Computed values

With r²SCAN, we obtain for HfTi2C in Cmmm a V/N of 16 Å^3/atom.